Calculated properties

Mg3GeC2N6 (C2/m) / DFT-r2SCAN (remark: doubtful: the cell and its end members may not have kept one structure) / energy of mixing from MgCN2 and MgGeN2 in the R-3m structure: 201.7 meV/atom